1. Sc4As2TeSe in P2/m: r2SCAN absorptive part ε_2 of the interband dielectric function averaged from 800 to 2500 nm 5.0
2. monoclinic SrCu3P2 in C2/m, monoclinic: r2SCAN absorptive part ε_2 of the interband dielectric function averaged from 800 to 2500 nm 14
3. tetragonal HoMgSn in I4/mmm, tetragonal: r2SCAN absorptive part ε_2 of the interband dielectric function averaged from 800 to 2500 nm 23
4. orthorhombic Ag2Au6Ga in Immm, orthorhombic: r2SCAN absorptive part ε_2 of the interband dielectric function averaged from 800 to 2500 nm 42